DFT results

compound, space group, system, theory, remark, result
rutile MgF2, P42/mnm, W incorporated on the Mg sublattice, r2SCAN with HSE06 band edges, "spin-orbit coupling matters here, and is left out; less sure for a partly filled d or f shell; the host's gap may be too narrow", (0/1+) thermodynamic transition level above the valence band edge 7.63 eV; (0/1+) thermodynamic transition level below the conduction band edge 1.84 eV
α-cristobalite SiO2 cut along the (101) plane and hydroxylated to 4.9 Q³ Si–OH groups per nm², -, "etch step (*O)SiF3 + HBr(g) → *OH + SiBrF3(g) (HBr breaking the last Si-O back bond; once the site has reacted with 2 HF), 1.63 nm² cell", HSE06-D3(BJ)//r2SCAN+rVV10, not checked against measurements, net energy change from isolated reactants to isolated products 0.45 eV; reaction energy from separated reactants to adsorbed products 0.03 eV; desorption energy E_des of the volatile product 0.42 eV
a single Cu adatom on Ta(110) with Sb in a quarter of its top layer, -, -, GGA-PBEsol, not checked against measurements; probably depends on the cell's size; the added element's arrangement is assumed, E_a for hopping along the fast-diffusion direction 0.665 eV
gaseous Ir(CO), -, name: carbonyliridium, ωB97M-V//ωB97X-D3(BJ), -, Ir 5d character of the excess-electron orbital in the relaxed anion 99 %; RMS radius of the excess-electron orbital in the relaxed anion 1.1 Å
"amorphous multicomponent oxide with In, Ga and Zn cations in a mole ratio of 10:1:1", -, "In atom (neighbours O at 2.04, 2.08, 2.19, 2.21 and 2.23 Å; nearest metal Ga at 3.11 Å; 4.12 Å from the defect) at interstitial H (charge 0; as H on metal; nearest metals Zn at 1.7 Å, In at 2.2 Å, In at 2.8 Å, In at 3.0 Å and Ga at 3.2 Å)", HSE06 on r2SCAN geometries, a learned potential made the glass; the structure isn't a minimum in HSE06; this method's Ga and In couplings were 30 to 70% too small in two measured radicals; the isotropic part lacks core polarization; this form is never the stable one in HSE06, A_iso(¹¹⁵In) -89.8 MHz; smallest-magnitude principal value of the ¹¹⁵In hyperfine tensor -83.2 MHz; principal ¹¹⁵In hyperfine coupling constant of intermediate magnitude -92.5 MHz; principal hyperfine parameter A_ii of ¹¹⁵In (largest in magnitude) -93.7 MHz
MoSi2, -, "(210) surface, C11b structure, unreconstructed, vicinal to (110)", LDA on rescaled PBEsol geometries, not checked against measurements, surface energy 2.77 J m-2
a-WO3 with 4.1 OH/nm² (W native oxide model), -, "reaction MoOCl4 → MoOCl3* + Cl*, 1.46 nm² cell", rev-vdW-DF2//r2SCAN+rVV10, not checked against measurements; one patch of a glass that a learned potential made, ΔE_r for forming the adsorbed products from the non-interacting reactants -0.96 eV
T-phase (P42/nmc) HfO2 (100) film with 8 layers of metal ions and vacuum on both sides, -, "indexed on a 3.6 × 3.6 × 5.2 Å cell, with 2 H2O taken up on each face per 37 Å² cell", r2SCAN on r2SCAN+rVV10 geometries, the same calculation in r2SCAN+rVV10 missed its lab check, "surface energy (mean of both faces, relative to the crystal and free H2O at 0 K) 0.14 J m-2"
neutral P atom interacting with a neutral I atom in vacuum, -, "lowest electronic state found, relative to the separate atoms", scalar-relativistic LDA, not checked against measurements, energy relative to the separated atoms at R = 0.25 Å 8351.4 eV; energy relative to the separated atoms at R = 0.3 Å 5572.6 eV; energy relative to the separated atoms at R = 0.35 Å 3820.1 eV; energy relative to the separated atoms at R = 0.4 Å 2680.2 eV; energy relative to the separated atoms at R = 0.45 Å 1942.9 eV; energy relative to the separated atoms at R = 0.5 Å 1451.5 eV
Ni6MgSi6, P6/mmm, r2SCAN structure, LAK + Boltzmann transport with a constant mean free path, not checked against measurements, "transverse orbital magnetoresistance ratio averaged over three axes for field times mean free path of 100 T nm 1.9 %; transverse orbital magnetoresistance ratio averaged over three axes for field times mean free path of 1000 T nm 47 %; longitudinal Lorentz-force magnetoresistance Δρ/ρ_0 (three-axis mean, B × mean free path = 100 T nm) 1.0 %; longitudinal Lorentz-force magnetoresistance Δρ/ρ_0 (three-axis mean, B × mean free path = 1000 T nm) 19 %"
the gas-phase dissociative ionization e⁻ + Ca(O2CH)2 → Ca(O2CH)⁺ + O2CH + 2 e⁻, -, -, PBE0-D3(BJ)//ωB97X-D3(BJ), not checked against measurements, thermodynamic threshold (T = 0 K) 11.06 eV
Ti atom occupying an Ta site in amorphous Ta2N, -, mean over sites, r²SCAN, a learned potential made the glass, Bader partial charge of titanium 1.41 e; Bader region volume of the Ti atom 9.8 Å^3; Ti magnetic moment 0.0 μB; shortest interatomic distance from Ti 2.04 Å
"HfO2 in the monoclinic P21/c phase, La substituting on 3.12% of cation sites and F on 1.56% of anion sites", -, "stress-free, one quasi-random Hf31LaO63F cell", r2SCAN+rVV10, not checked against measurements, calculated energy band gap (counting any defect levels) 4.60 eV
Pca2_1 ZrO2 (001) slab in vacuum (6 cation layers), -, "polar axis c, 1×2 cell, with 2 × (OH⁻ added on the positive face and H⁺ added on the negative face) per 53 Å² cell", r2SCAN+rVV10, not checked against measurements, "mean bond distance to the cations for 2-coordinate OH on the positively polarised face 2.21 Å; avg. Bader partial charge of OH (bound to 2 cations, positive polar surface) -0.69 e"
the gas-phase ion-pair formation e⁻ + SnClBr2 → SnClBr⁺ + Br⁻ + e⁻, -, -, r2SCAN-D4//ωB97X-D3(BJ), not checked against measurements, thermodynamic threshold (T = 0 K) 7.84 eV
the gas-phase dissociation SbH2F⁺ (rearranged) → SbH2⁺ + F, -, -, ωB97M-V//ωB97X-D3(BJ), not checked against measurements, fragmentation energy at 0 K 3.61 eV
amorphous In-Zn oxide (In:Zn = 1:3), -, "Zn atom (bonded to 4 O; 3.01 Å from the defect) at an O vacancy holding one H (charge +1; as H on metal; the missing O was bonded to 2 In and 2 Zn; nearest metals Zn at 1.8 Å, In at 2.2 Å, In at 2.4 Å, Zn at 2.6 Å and Zn at 3.0 Å)", r²SCAN, "not checked against measurements; a learned potential made the glass; without the cell's charged background, about 0.2 eV higher per unit of positive charge; with the core hole its sign may differ", "Zn 1s BE shift (initial state only) vs. mean Zn BE of the defect-free film 0.70 eV; Zn 1s BE shift (initial state only, same atom, defective minus pristine) 0.01 eV"
individual O atom on the (0001) surface of Ti, -, -, GGA-PBEsol, the program warned about an electronic state, adatom–Ti bond length (shortest) at the most stable site 1.91 Å; height above the topmost atom of the clean surface at the most stable adsorption site 1.10 Å; magnitude of the Hirshfeld atomic spin population N↑ − N↓ of the adatom at the minimum-energy site 0.00 μB; hcp-site energy referenced to the fcc site 0.382 eV
amorphous InGaZnO4 of low density (5.53 g/cm³), -, "O atom (bonded to 2 In and 1 Ga at 1.85 to 2.06 Å), defect-free, quenched sample 5", LAK on r2SCAN geometries, such values missed their lab check; a learned potential made the glass, electric quadrupole coupling constant C_Q of the O-17 nucleus 3.77 MHz
an isolated pair of neutral Cl and Sc atoms, -, "lowest electronic state found, spin-unrestricted", scalar-relativistic r2SCAN, -, net number of unpaired electrons at 1.4 Å 0.00; net number of unpaired electrons at 1.5 Å 0.00; net number of unpaired electrons at 1.6 Å 0.00; net number of unpaired electrons at 1.8 Å 0.00; net number of unpaired electrons at 2 Å 2
tetragonal BaTiO3(001) film (space group P4mm) between two short-circuited RuO2-terminated SrRuO3(001) electrodes, -, "17 cation planes thick, ending in BaO, cubic perovskite SrRuO3 strained to fit the film, abrupt single-domain model, with Ca in place of all the outermost cations at its top interface", RPBE on r2SCAN+rVV10 geometries, "not checked against measurements; sensitive to spin; a band edge may be pinned at the Fermi level; a band edge is near the Fermi level in r2SCAN+rVV10, so carriers may spill into the film; such voltages were far off in lab checks, mostly with the wrong sign", "top-minus-bottom electron barrier asymmetry at D = 0, expressed as a voltage 0.04 V"
"CHCCH* → CHC* + CH* step on the Si-terminated PtSi(011) surface, indexed with b < a < c", -, -, r2SCAN+rVV10//rev-vdW-DF2, not checked against measurements; the surface itself rearranges, ΔE_rxn (species adsorbed separately) 1.74 eV
"amorphous multicomponent oxide with In, Ga and Zn cations in a mole ratio of 3:2:1", -, "O atom (neighbours Ga at 1.95 Å (which has 4 O), Ga at 1.98 Å (4 O), Zn at 2.00 Å (4 O), In at 2.06 Å (4 O); 2.88 Å from the defect) at an O vacancy holding one H (charge +1; as H on metal; the missing O was bonded to 2 In, 1 Ga and 1 Zn; nearest metals Ga at 1.9 Å, Zn at 2.5 Å, In at 2.7 Å, In at 3.1 Å and In at 3.6 Å)", r2SCAN ΔSCF, "not checked against measurements; a learned potential made the glass; without the cell's charged background, about 0.2 eV higher per unit of positive charge", "O 1s chemical shift in binding energy, referenced to the average of all O sites in the defect-free film 1.57 eV"
"ZrO2:Ce (Pca2₁, Ce on 3.12% of cation sites)", -, "stress-free, one quasi-random Zr31CeO64 cell, uniform polarization reversal through the tetragonal structure", r²SCAN, the same calculation in r2SCAN+rVV10 missed its lab check; real films switch at far lower fields, "homogeneous-switching coercive field from the path's steepest slope, forward 9.5 MV/cm; intrinsic E_c from the steepest slope of the path (backward) 9.4 MV/cm"